Computed values

Calculations on Al_Si (site 3 of 3) in Sn2Si5Ge7 in Cm (sublattice concentration 1/10) with r2SCAN+SOC (remark: doubtful: it includes the strain energy of another functional's geometry) yield a substitution energy of 0.1 eV.
With PBEsol, we obtain for Cd_Hg (next to 3 Sb) in BiHg2K2Sb in P-6m2 (sublattice concentration 1/8) a substitution energy of 0.0 eV.
With PBE, we obtain for Hg_Ag in metallic silver (sublattice concentration 1/27) (remark: doubtful) a substitution energy of 0.2 eV.
With PET-OMat-S+D3(BJ) (machine-learned potential), we obtain for Cd_Sc in zinc-blende scandium(III) nitride (sublattice concentration 1/16) a substitution energy of 5.0 eV.
Calculations on W_Nb in AlCoNbTa in F-43m (sublattice concentration 1/8) with LAK (remark: doubtful: it includes the strain energy of another functional's geometry) yield a substitution energy of 0.1 eV.
Calculations on Sr_Ca in MgCaC2N4 in C2/m (sublattice concentration 1/4) with MACE-MPA-0 (machine-learned potential) yield a substitution energy of 0.4 eV.
With LDA, we obtain for N_C (next to 4 Si) in GeSi2C2Sn in P3m1 (sublattice concentration 1/8) (remark: doubtful: it includes the strain energy of another functional's geometry) a substitution energy of -1.9 eV.
With PBEsol+D3(BJ), we obtain for As_S (site 2 of 2) in SnSSe in P3m1 (sublattice concentration 1/8) (remark: doubtful: it includes the strain energy of another functional's geometry) a substitution energy of 1.6 eV.
With PBE, we obtain for Ba_La in CuLa2Si3 in P-6m2 (sublattice concentration 1/8) (remark: doubtful: it includes the strain energy of another functional's geometry) a substitution energy of 1.3 eV.
With r2SCAN, we obtain for As_Si in WGeSi in Cmcm (sublattice concentration 1/12) (remark: doubtful: it includes the strain energy of another functional's geometry) a substitution energy of 1.0 eV.
With MACE-MPA-0+D3(BJ) (machine-learned potential), we obtain for P_S in platinum disulphide in P-3m1 (1-in-18 doping, with -0.8% equibiaxial strain parallel to (0001)) a substitution energy of 0.3 eV.
Calculations on Sb_Te in zinc telluride (sublattice concentration 1/16) with PBE (remark: doubtful) yield a substitution energy of 1.5 eV.